NiCuAl3 (11-20) surface [R3m], film thickness 5.5 Å
functional: r2SCAN+rVV10
remark: doubtful
electronic DOS in a window of about ±0.2 eV centered on the Fermi energy: 0.414 states/eV per atom

HfTi4C2N3 [R3m], neutral vacancy on the titanium sublattice (VTi) (site 4 of 4), supercell size: 40 atoms, reference: pure elements
functional: r2SCAN+SOC
remark: doubtful: it includes the strain energy of another functional's geometry
E_f: 6.20 eV

V2O5 [Cc], neutral O vacancy (site 5 of 5), 28-atom cell
functional: GGA-PBEsol
total spin moment per cell: 1.924 μ_B
maximum local spin moment: 0.550 μ_B

Ta8W [I4/mmm], neutral Ta vacancy (14-fold site), 27-atom cell, W-rich
functional: r²SCAN
E_f: 3.88 eV